Computed values

ScInSiGeO7 (P1) was studied in LDA, where its hole effective mass (harmonic mean over directions) equals 2.076 m_0.
The (100) surface of ZrCuSiP (P4/nmm) (3.6 Å film) was studied in PBEsol, where its specific surface energy equals 1.83 J m-2.